* PbAl2SiO6 in C2/c: r2SCAN Si 3p orbital occupancy per atom 0.9, band center ε_3p − E_VBM of occupied Si states -4.12 eV, O 2p orbital occupancy per atom 5.2, band center ε_2p − E_VBM of occupied O states -2.34 eV
* KSc(SeO3)2 in P63mc: r2SCAN O 2p orbital occupancy per atom 4.9, band center ε_2p − E_VBM of occupied O states -2.49 eV
* Cu(HSeO3)2 in P21/c: r2SCAN+U Cu 3d orbital occupancy per atom 9.2, band center ε_3d − E_VBM of occupied Cu states -2.95 eV, H 1s orbital occupancy per atom 0.4, band center ε_1s − E_VBM of occupied H states -6.77 eV, Se 4p orbital occupancy per atom 2.1, band center ε_4p − E_VBM of occupied Se states -4.77 eV
* Y5Pd4Zn in P4/mmm: r2SCAN Y 4d orbital occupancy per atom 2.1, Y 4d-band center vs. EF (occupied states) -2.27 eV, Pd 4d orbital occupancy per atom 9.3, Pd 4d-band center vs. EF (occupied states) -3.39 eV, Zn 3d orbital occupancy per atom 9.9, Zn 3d-band center vs. EF (occupied states) -7.31 eV